DFT results

We ran r²SCAN+U on CaCuMg₁₄O₁₆ [Pmmm] and found that its avg. Bader charge (Ca) is 1.48 e, its avg. Bader charge (Cu) is 1.16 e, its avg. Bader charge (Mg) is 1.74 e and its avg. Bader charge (O) is -1.69 e.
We ran r²SCAN+rVV10 on K₃UPu₂S₆ [C2/m] and found that its avg. Bader charge (K) is 0.80 e, its avg. Bader charge (U) is 1.99 e, its avg. Bader charge (Pu) is 1.77 e and its avg. Bader charge (S) is -1.32 e.
We ran r²SCAN+U on Pb₂Pu₂O₇ [Cm] and found that its avg. Bader charge (Pb) is 1.47 e, its avg. Bader charge (Pu) is 2.60 e and its avg. Bader charge (O) is -1.17 e.
When SrNi4B4 [P42/n] is calculated with DFT (r2SCAN), the avg. Bader charge (Sr) is 1.37 e, the avg. Bader charge (Ni) is -0.03 e and the avg. Bader charge (B) is -0.31 e.
When La₄RuIr [C2/c] is calculated with DFT (r2SCAN), the avg. Bader charge (La) is 0.98 e, the avg. Bader charge (Ru) is -1.86 e and the avg. Bader charge (Ir) is -2.07 e.
We ran r²SCAN+rVV10 on Tl₆PbCl₈ [R3̄] and found that its avg. Bader charge (Tl) is 0.74 e, its avg. Bader charge (Pb) is 1.29 e and its avg. Bader charge (Cl) is -0.71 e.
We ran r²SCAN+U on Ba₄LaPu₃O₁₂ [C2/m] and found that its avg. Bader charge (Ba) is 1.58 e, its avg. Bader charge (La) is 2.09 e, its avg. Bader charge (Pu) is 2.45 e and its avg. Bader charge (O) is -1.31 e.
We ran r²SCAN+U on FrScCr₂O₈ [P3̄] and found that its avg. Bader charge (Fr) is 0.95 e, its avg. Bader charge (Sc) is 2.19 e, its avg. Bader charge (Cr) is 2.23 e and its avg. Bader charge (O) is -0.95 e.